Calculated properties

Calculations on Y on Al's site near the interface of amorphous Al2O3 on amorphous InGaZnO4 (0.5 Å into the amorphous InGaZnO4 from interface 2, at a site bonded to 4 O) with DFT-HSE06 (remark: one site in one model; shallow levels aren't counted; includes a wider rearrangement of the stack) yield a stable charge state q for any EF in the a-InGaZnO4 gap of 0.00 e.
Calculations on CF2 adsorbed on fluorinated rutile GeO2(110) with 5.6 terminal and 5.6 bridging F per nm² (molecular adsorbate, areal density 0.93 nm⁻²) with HSE06-D3//r2SCAN+rVV10 (remark: not checked against measurements; depends on the slab's thickness; at best metastable, as a reacted form is lower in r2SCAN+rVV10) yield an adsorption energy, defined as E(adsorbate/surface) − E(surface) − E(free adsorbate) of -0.21 eV.
With LC-ωPBE-D3(BJ)/SMD//B3LYP-D4, we obtain for the aqueous oxidation of the Si-Ge bond of SiH2-Ge on an edge of a ten-atom cage cut from silicon and capped with H, as on a (100) face, with Si elsewhere (a cluster model of SiGe) by HO2⁻ (reactants plus 3 explicit H2O, etchant conc. 1 M, multistep oxidative route) (remark: this method missed its lab check; the change with temperature is unreliable; ωB97M-V's barriers for Ge and SiGe are far above those from measured etch rates) a per-bond log10 TST rate (rate in s⁻¹) for 1 M etchant at T = 80 °C of -0.8.
With rev-vdW-DF2, we obtain for the band of the bend of OH bonded to Si (mixed with the Si-O stretch of OH bonded to Si; motion of the slab's own bonds; 3 modes per cell) at the reacting site after the step O-SiMe3* + HfCl4 → O-HfCl3* + SiMe3Cl (earlier: SiMe3(NMe2) binds at O-H and loses NMe2 as HNMe2) on α-cristobalite SiO2(101) slab bearing 4.9 single silanols (≡Si-OH) per square nanometer of surface (cell area 1.6 nm²) (remark: such values missed their lab check in r2SCAN+rVV10; the product may have lower forms; less sure, as it couples to atoms that were held) an intensity-weighted average harmonic wavenumber of 860 1/cm.
With DFT-r2SCAN, we obtain for an O atom (bonded to 1 In, 1 Ga and 1 Zn; 3.61 Å from the defect) at an O vacancy (charge 0; the missing O was bonded to 2 Ga and 1 Zn; nearest metals Zn at 1.5 Å, Ga at 1.8 Å, Ga at 2.1 Å, Zn at 3.1 Å and Zn at 3.3 Å) in amorphous indium gallium zinc oxide with an atomic ratio of In:Ga:Zn = 1:1:2 (remark: not checked against measurements; a learned potential made the glass; includes a lasting rearrangement of the glass; with the core hole its sign may differ) an initial-state O 1s core-level shift (CLS) from the mean O binding energy in the defect-free film of -0.45 eV and a ΔEB(O 1s, initial state) with respect to the same site in the defect-free cell of -0.18 eV.
Calculations on a calcium dopant on an aluminum site neighboring a chlorine dopant on an oxygen site in sapphire (Al2O3) (charge +2, spin 1, about C1 symmetry, nucleus: O with 4 Al at 1.88 to 2.11 Å and 1 O at 2.13 Å, 7.16 Å from the atom with the most spin) with r2SCAN on HSE06 geometries yield an eQV_zz/h at the ¹⁷O nucleus of -7.32 MHz and a Voronoi spin population of the atom of 0.431 electrons.
With PBE0-D3(BJ)//ωB97X-D3(BJ), we obtain for the gas-phase ion-pair formation e⁻ + TeMePh → TePh⁻ + CH3⁺ + e⁻ (remark: not checked against measurements) a reaction threshold energy from thermochemistry at 0 K of 10.10 eV.
Calculations on an O atom (bonded to 1 Ga and 2 Zn; 3.88 Å from the defect) at interstitial H (charge -1; as H on metal; nearest metals Zn at 1.6 Å, Zn at 1.8 Å, Ga at 2.5 Å, Zn at 3.1 Å and In at 3.2 Å) in amorphous indium gallium zinc oxide with an atomic ratio of In:Ga:Zn = 1:3:6 with LAK on r2SCAN geometries (remark: such values missed their lab check; a learned potential made the glass; usually not the lowest form at this charge) yield a ¹⁷O quadrupole coupling C_Q (eQV_zz/h) of -4.23 MHz.
Calculations on V_O near an interface of the Al-doped HfO2/SiO2/Si(001) stack (2.3 Å into the amorphous SiO2 from interface 2, the first interface of SiO2 with HfO2, total charge 0, reaction: Si-Si + H2 → Si-H + H-Si) with HISS + transition-state theory with a kT/h prefactor (remark: one path at one site in one model; an end point may not be fully relaxed; the path dips below its start; not checked against measurements) yield a base-10 logarithm of the zero-point-corrected forward rate in s⁻¹ at 125 °C of -12.2 and a base-10 logarithm of the zero-point-corrected forward rate in s⁻¹ at 400 °C of -1.7.
Calculations on a vacancy of Be in wurtzite BeO in P63mc (net spin 2 μB at charge 0 and 1 μB at charge -1) with DD-r2SCAN (remark: such values missed their lab check) yield a luminescence band width at 0 K for capture of an electron by the defect with charge 0 of 0.85 eV and an emission FWHM at 0 K for hole capture in charge state -1 of 0.81 eV.
With r2SCAN ΔSCF, we obtain for Bi on La's site in hexagonal La2O3 in P-3m1 (charge -2, atom: Bi with 4 O at 2.34 to 2.48 Å, part of the defect) (remark: such values missed their lab check, which had only other elements; metastable, as the same atoms form a lower defect; the frozen core may make Bi's shifts too large) a Bi 4f core-level binding energy shift relative to substitutional Bi on the La site in charge state 0 of -1.66 eV, an initial-state component of the Bi 4f XPS chemical shift, referenced to bismuth substituting for lanthanum in the 0 charge state of -1.33 eV and a final-state relaxation contribution to the Bi 4f BE shift (reference: Bi on the La sublattice at charge 0) of -0.33 eV.
With PBEsol on r2SCAN geometries, we obtain for a sodium interstitial in MoP in P-6m2 (remark: not checked against measurements) a solution energy of Na relative to bulk Na of 7.70 eV.
With HSE06//r2SCAN+rVV10, we obtain for an Ag adatom on bare MgO(100) (remark: the same calculation in r2SCAN+rVV10 missed its lab check on barriers) an Ea for hopping along the fast-diffusion direction of 0.138 eV.
With DFT-r2SCAN, we obtain for an O atom (bonded to 4 In; 2.69 Å from the defect) at an O vacancy holding one H (charge -1; as H on metal; the missing O was bonded to 3 In and 1 Ga; nearest metals In at 1.8 Å, Ga at 1.9 Å, In at 2.4 Å, In at 2.8 Å and In at 3.4 Å) in amorphous In-Ga-Zn oxide (In:Ga:Zn = 10:1:1) (remark: not checked against measurements; a learned potential made the glass; it may ionize in a larger cell; metals trap two of the electrons, and in HSE06 such forms are almost never as stable as charge +1; without the cell's charged background, about 0.2 eV higher per unit of positive charge; with the core hole its sign may differ) an initial-state O 1s core-level shift (CLS) from the mean O binding energy in the defect-free film of 0.26 eV and a ΔEB(O 1s, initial state) with respect to the same site in the defect-free cell of -0.06 eV.
Calculations on La on Hf's site next to Nb on Hf's site in monoclinic HfO2 in P21/c (charge +1, spin 1/2, about C1 symmetry, nucleus: La with 7 O at 2.30 to 2.42 Å, part of the defect, 4.38 Å from the atom with the most spin) with DD-PBE0 on HSE06 geometries yield a Voronoi spin population of the atom of 0.023 electrons.
With DFT-HSE06, we obtain for an Al vacancy near the interface of pseudomorphic Al0.5Ga0.5N on GaN(0001) (1.0-Å depth in Al0.5Ga0.5N relative to interface 2, where Al0.5Ga0.5N meets the (000-1) N-face of GaN, 4 bonds to N) (remark: one site in one model; a metastable level; the defect moves or rebonds away from this site; a broken-symmetry spin state; this method missed its lab check; includes rebonding) a defect level above the GaN VBM for a change of charge from +2 to +1 with atoms frozen in the initial-state geometry of 2.69 eV, an E_relax after vertical transition (+2 → +1) of 2.02 eV and a ΔQ = (Σ mi ΔR_i²)^½ between charge states +2 and +1 of 11.0 amu^½ Å.